- an O vacancy near the interface of amorphous Hf0.5Zr0.5O2 on amorphous SiO2, 1.2 Å into the amorphous Hf0.5Zr0.5O2 from interface 1, total charge +1, reaction: H in the O vacancy → the vacancy + H on a nearby anion: HSE06 + transition-state theory with a kT/h prefactor (remark: one path at one site in one model; not checked against measurements) log10(k_forward [s⁻¹]), ZPE included, at 125 °C -24.3, log10(k_forward [s⁻¹]), ZPE included, at 400 °C -8.8, log10(k_reverse [s⁻¹]) at 125 °C, incl. ZPE 7.1, log10(k_reverse [s⁻¹]) at 400 °C, incl. ZPE 9.7
- single gas-phase pair of neutral Ru and Os atoms, lowest-lying state found, unrestricted orbitals: scalar-relativistic r2SCAN (remark: spin-contaminated, so the true ground state's may differ) net number of unpaired electrons at 0.4 Å 2, net number of unpaired electrons at 0.8 Å 4
- α-cristobalite SiO2(101) with 4.9 single silanols per nm², N atom (in C6H18N3Sn; bonded to 2 C and Sn; accepting an H bond from O; one of 2 alike) of the adsorbed product of the step O-H* + Sn(NMe2)4 → O-Sn(NMe2)3* + HNMe2, coverage 0.61 per nm²: HSE06 ΔSCF on r2SCAN+rVV10 geometries (remark: its lab check passed, but had no case like this; the product may have lower forms) N 1s binding energy (referenced to the vacuum level of the adsorbate-free surface, calibrated to one measured line) 404.78 eV
- reaction Si2* → 2 Si* on Si-terminated NbSi2(10-12): harmonic transition-state theory on RPBE//rev-vdW-DF2 (remark: the saddle has no imaginary mode on a rigid slab) log10 of the forward rate constant in s⁻¹ at 200 °C 7.4, log10 of the forward rate constant in s⁻¹ at 300 °C 8.3, log10 of the forward rate constant in s⁻¹ at 400 °C 9.0, log10 k_b (s⁻¹ per site, unit coverages) at 300 °C 10.6
- MoO(ads) on C-precovered Mo(110) with an C areal density of 7.1 × 10^14 cm⁻², slab cell with a surface area of 1.12 nm²: rev-vdW-DF2 (remark: this method missed its lab check on clean surfaces; the surface itself rearranges; the layer rearranges into a higher form than its reference, and a lower one may exist; the layer has a lower arrangement that the search missed; the search may have missed a lower arrangement of the layer; may include a further rebuilding of the surface) formation energy, ΔE_form, using solid Mo, H2O gas and H2 gas as references -2.26 eV, ΔE_ads relative to the clean surface (positive = weaker adsorption) -2.01 eV
- Ru adatom on Ag(100): PBEsol (remark: the same calculation in r2SCAN+rVV10 missed its lab check on metal adatoms) atomic adsorption energy with respect to the isolated atom (negative means binding) -3.608 eV
- an isolated pair of neutral C and Nb atoms, lowest electronic state found, head-on collision, by centre-of-mass energy: scalar-relativistic r2SCAN (remark: not checked against measurements) closest-approach distance at 1000 eV 0.3987 angstrom, closest-approach distance at 3000 eV 0.254 angstrom
- bare TiN(100), N atom (in C4H12NSi; bonded to 2 C and Si, and to Ti of the surface) of the adsorbed product of the step SiMe2(NMe2)2 → SiMe2(NMe2)* + NMe2*, coverage 0.86 per nm²: PBEsol ΔSCF on r2SCAN+rVV10 geometries (remark: not checked against measurements; the product may have lower forms; the hole is probably overscreened in this small cell) binding-energy shift ΔE_B of the N 1s level from that of N bound to 2 C and Si in gaseous (CH3)2Si[N(CH3)2]2 after addition of the adsorbate-free surface's work function φ -1.39 eV